Simulation summary

Crystal  Space group  Method  Result  experiment
Y3NiPt8  Cm  r2SCAN  average volume per atom 18.1 Å^3/atom  -
Y6Se3S2  R-3m  r2SCAN+rVV10  ratio of absorption cross-section to particle volume for a small sphere suspended in water at wavelengths of 400 to 700 nm 44 μm²/μm³; ratio of absorption cross-section to particle volume for a small sphere suspended in water at wavelengths of 700 to 1350 nm 6.7 μm²/μm³  -
Sc3Zn4Si2  P-62m  r2SCAN  incompressibility 102 GPa  -
PtS2  R-3m  r2SCAN+rVV10  cohesive energy with SOC 4.34 eV per atom  PtS2 (P-3m1): cohesive energy = 4.25 eV per atom (heats of formation)